Task: estimate the DFT (r2SCAN) result for wurtzite ZnS (shear strain of +6.75% between the [0001] and [11$\bar{2}$0] directions).
Answer: average nearest-neighbor distance 2.326 Å, d$_{min}$(S–first shell) 2.326 Å and first-shell S bond distance (max.) 2.347 Å